a learned potential, harmonic, on a structure that the potential relaxed and DFT didn't gives PdTi2BaAs4 in No. 2 a lowest Γ-point optical phonon frequency from a machine-learned potential (negative if imaginary) of 23 1/cm, a highest zone-centre mode wavenumber from an ML force field neglecting LO/TO splitting of 293 1/cm, a lowest phonon frequency at cell-doubling wavevectors from a machine-learning potential (negative if imaginary) of 12 1/cm, a largest imaginary phonon frequency from a machine-learning potential (given as negative, 0 if none) of 0 1/cm, a phonon ω_max (MLIP) of 293 1/cm and a ⟨ωph⟩ (ML potential) of 159 1/cm. PET-OMat, harmonic, on a structure that the potential relaxed and DFT didn't predicts that NiY2SrO5 in No. 62 has a lowest Γ-point optical phonon frequency from a machine-learned potential (negative if imaginary) of 67 1/cm, a highest zone-centre mode wavenumber from an ML force field neglecting LO/TO splitting of 609 1/cm, a lowest phonon frequency at cell-doubling wavevectors from a machine-learning potential (negative if imaginary) of 42 1/cm, a largest imaginary phonon frequency from a machine-learning potential (given as negative, 0 if none) of 0 1/cm, a phonon ω_max (MLIP) of 615 1/cm and a ⟨ωph⟩ (ML potential) of 282 1/cm. PET-MAD, harmonic, on a structure that the potential relaxed and DFT didn't gives BaLa2Ga2As4 in Pc a lowest Γ-point optical phonon frequency from a machine-learned potential (negative if imaginary) of 18 1/cm, a highest zone-centre mode wavenumber from an ML force field neglecting LO/TO splitting of 271 1/cm, a lowest phonon frequency at cell-doubling wavevectors from a machine-learning potential (negative if imaginary) of 9 1/cm, a largest imaginary phonon frequency from a machine-learning potential (given as negative, 0 if none) of 0 1/cm, a phonon ω_max (MLIP) of 271 1/cm and a ⟨ωph⟩ (ML potential) of 128 1/cm. PET-OMat, harmonic, on a structure that the potential relaxed and DFT didn't predicts that RuCa2O5 in No. 5 has a lowest Γ-point optical phonon frequency from a machine-learned potential (negative if imaginary) of 77 1/cm, a highest zone-centre mode wavenumber from an ML force field neglecting LO/TO splitting of 687 1/cm, a lowest phonon frequency at cell-doubling wavevectors from a machine-learning potential (negative if imaginary) of 13 1/cm, a largest imaginary phonon frequency from a machine-learning potential (given as negative, 0 if none) of 0 1/cm, a phonon ω_max (MLIP) of 709 1/cm and a ⟨ωph⟩ (ML potential) of 304 1/cm. PET-MAD, harmonic, on a structure that the potential relaxed and DFT didn't predicts that Sr5GeAs2 in No. 2 has a lowest Γ-point optical phonon frequency from a machine-learned potential (negative if imaginary) of 30 1/cm, a highest zone-centre mode wavenumber from an ML force field neglecting LO/TO splitting of 175 1/cm, a lowest phonon frequency at cell-doubling wavevectors from a machine-learning potential (negative if imaginary) of -13 1/cm, a largest imaginary phonon frequency from a machine-learning potential (given as negative, 0 if none) of -13 1/cm and a phonon ω_max (MLIP) of 191 1/cm. PET-MAD, harmonic, on a structure that the potential relaxed and DFT didn't predicts that Zn3HfPN5 in Cm has a lowest Γ-point optical phonon frequency from a machine-learned potential (negative if imaginary) of 36 1/cm, a highest zone-centre mode wavenumber from an ML force field neglecting LO/TO splitting of 962 1/cm, a lowest phonon frequency at cell-doubling wavevectors from a machine-learning potential (negative if imaginary) of 20 1/cm, a largest imaginary phonon frequency from a machine-learning potential (given as negative, 0 if none) of 0 1/cm, a phonon ω_max (MLIP) of 1036 1/cm and a ⟨ωph⟩ (ML potential) of 411 1/cm. PET-MAD, harmonic, on a structure that the potential relaxed and DFT didn't gives RhYLa2O6 in No. 15 a lowest Γ-point optical phonon frequency from a machine-learned potential (negative if imaginary) of 75 1/cm, a highest zone-centre mode wavenumber from an ML force field neglecting LO/TO splitting of 586 1/cm, a lowest phonon frequency at cell-doubling wavevectors from a machine-learning potential (negative if imaginary) of 50 1/cm, a largest imaginary phonon frequency from a machine-learning potential (given as negative, 0 if none) of 0 1/cm, a phonon ω_max (MLIP) of 609 1/cm and a ⟨ωph⟩ (ML potential) of 293 1/cm. PET-OMat, harmonic, on a structure that the potential relaxed and DFT didn't predicts that In2W3Ti5 in No. 123 has a lowest Γ-point optical phonon frequency from a machine-learned potential (negative if imaginary) of 13 1/cm, a highest zone-centre mode wavenumber from an ML force field neglecting LO/TO splitting of 298 1/cm, a lowest phonon frequency at cell-doubling wavevectors from a machine-learning potential (negative if imaginary) of 6 1/cm, a largest imaginary phonon frequency from a machine-learning potential (given as negative, 0 if none) of 0 1/cm, a phonon ω_max (MLIP) of 298 1/cm and a ⟨ωph⟩ (ML potential) of 168 1/cm. a learned potential, harmonic, on a structure that the potential relaxed and DFT didn't gives Nb3Hf5 in No. 71 a lowest Γ-point optical phonon frequency from a machine-learned potential (negative if imaginary) of 49 1/cm, a highest zone-centre mode wavenumber from an ML force field neglecting LO/TO splitting of 197 1/cm, a lowest phonon frequency at cell-doubling wavevectors from a machine-learning potential (negative if imaginary) of 29 1/cm, a largest imaginary phonon frequency from a machine-learning potential (given as negative, 0 if none) of 0 1/cm, a phonon ω_max (MLIP) of 197 1/cm and a ⟨ωph⟩ (ML potential) of 111 1/cm. PET-OMat, harmonic, on a structure that the potential relaxed and DFT didn't predicts that PbPdNd2 in No. 62 has a lowest Γ-point optical phonon frequency from a machine-learned potential (negative if imaginary) of 36 1/cm, a highest zone-centre mode wavenumber from an ML force field neglecting LO/TO splitting of 160 1/cm, a lowest phonon frequency at cell-doubling wavevectors from a machine-learning potential (negative if imaginary) of 21 1/cm, a largest imaginary phonon frequency from a machine-learning potential (given as negative, 0 if none) of 0 1/cm, a phonon ω_max (MLIP) of 167 1/cm and a ⟨ωph⟩ (ML potential) of 85 1/cm. PET-MAD, harmonic, on a structure that the potential relaxed and DFT didn't gives WNa4Se4S in No. 14 a lowest Γ-point optical phonon frequency from a machine-learned potential (negative if imaginary) of 13 1/cm, a highest zone-centre mode wavenumber from an ML force field neglecting LO/TO splitting of 468 1/cm, a lowest phonon frequency at cell-doubling wavevectors from a machine-learning potential (negative if imaginary) of 9 1/cm, a largest imaginary phonon frequency from a machine-learning potential (given as negative, 0 if none) of 0 1/cm, a phonon ω_max (MLIP) of 478 1/cm and a ⟨ωph⟩ (ML potential) of 139 1/cm. PET-MAD, harmonic, on a structure that the potential relaxed and DFT didn't gives K2Ba2SCl4 in Cm a lowest Γ-point optical phonon frequency from a machine-learned potential (negative if imaginary) of 10 1/cm, a highest zone-centre mode wavenumber from an ML force field neglecting LO/TO splitting of 236 1/cm, a lowest phonon frequency at cell-doubling wavevectors from a machine-learning potential (negative if imaginary) of 4 1/cm, a largest imaginary phonon frequency from a machine-learning potential (given as negative, 0 if none) of 0 1/cm, a phonon ω_max (MLIP) of 262 1/cm and a ⟨ωph⟩ (ML potential) of 121 1/cm. PET-MAD, harmonic, on a structure that the potential relaxed and DFT didn't predicts that Hf2SiO6 in P2/c has a lowest Γ-point optical phonon frequency from a machine-learned potential (negative if imaginary) of 34 1/cm, a highest zone-centre mode wavenumber from an ML force field neglecting LO/TO splitting of 1029 1/cm, a lowest phonon frequency at cell-doubling wavevectors from a machine-learning potential (negative if imaginary) of 14 1/cm, a largest imaginary phonon frequency from a machine-learning potential (given as negative, 0 if none) of 0 1/cm, a phonon ω_max (MLIP) of 1086 1/cm and a ⟨ωph⟩ (ML potential) of 427 1/cm. PET-MAD, harmonic, on a structure that the potential relaxed and DFT didn't gives Au3MoP2 in No. 6 a lowest Γ-point optical phonon frequency from a machine-learned potential (negative if imaginary) of 7 1/cm, a highest zone-centre mode wavenumber from an ML force field neglecting LO/TO splitting of 499 1/cm, a lowest phonon frequency at cell-doubling wavevectors from a machine-learning potential (negative if imaginary) of 3 1/cm, a largest imaginary phonon frequency from a machine-learning potential (given as negative, 0 if none) of 0 1/cm, a phonon ω_max (MLIP) of 503 1/cm and a ⟨ωph⟩ (ML potential) of 181 1/cm. PET-MAD, harmonic, on a structure that the potential relaxed and DFT didn't predicts that In2Be3O4 in No. 35 has a lowest Γ-point optical phonon frequency from a machine-learned potential (negative if imaginary) of -6 1/cm, a highest zone-centre mode wavenumber from an ML force field neglecting LO/TO splitting of 1030 1/cm, a lowest phonon frequency at cell-doubling wavevectors from a machine-learning potential (negative if imaginary) of -30 1/cm, a largest imaginary phonon frequency from a machine-learning potential (given as negative, 0 if none) of -30 1/cm and a phonon ω_max (MLIP) of 1034 1/cm. PET-MAD, harmonic, on a structure that the potential relaxed and DFT didn't gives VTiLaO6 in No. 2 a lowest Γ-point optical phonon frequency from a machine-learned potential (negative if imaginary) of 24 1/cm, a highest zone-centre mode wavenumber from an ML force field neglecting LO/TO splitting of 881 1/cm, a lowest phonon frequency at cell-doubling wavevectors from a machine-learning potential (negative if imaginary) of -16 1/cm, a largest imaginary phonon frequency from a machine-learning potential (given as negative, 0 if none) of -16 1/cm and a phonon ω_max (MLIP) of 973 1/cm.